Computed values

Crystal; Case; Method; Remark; Bond dissociation energy at 0 K [eV]
the gas-phase dissociation Ir(Me-amd)(CO)2 → Ir(CO)2 + Me-amd; Me-amd: N,N'-dimethylacetamidinato; B2GP-PLYP-D3(BJ)//ωB97X-D3(BJ); not checked against measurements; 4.67
gas-phase dissociation SnCl3(OMe) → SnCl3 + OCH3; -; ωB97M-V//ωB97X-D3(BJ); not checked against measurements; 3.01
reaction TiFCl3(g) → TiCl3(g) + F(g); -; B2GP-PLYP-D3(BJ)//ωB97X-D3(BJ); not checked against measurements; 5.54
the gas-phase dissociation Zn(CF3) → Zn + CF3; -; PBE0-D3(BJ)//ωB97X-D3(BJ); not checked against measurements; 0.68